{"formula": "Hf3ZrO8", "sg": "P-43m", "xc": "r2SCAN meta-GGA", "V/N [Å^3/atom]": 10.9}
{"formula": "CoRhAl2", "sg": "P4/mmm", "xc": "PET-OMat-S (machine-learned potential)", "remark": "without LO-TO splitting", "maximum zone-center phonon frequency (no LO-TO splitting) [cm^-1]": 365}